Simulation summary

PBEsol predicts that a neutral nitrogen self-interstitial in Zr3Si3N8 (R3) (28-site supercell) (remark: doubtful) has a net μ_spin per cell of 0.180 μ_B and a largest single-site spin moment (m_max) of 0.012 μ_B.

HSE03 gives a 2D sheet of chromium thiobromide (CrSBr) (Pmmn) (1 ML) an IP of 6.88 eV.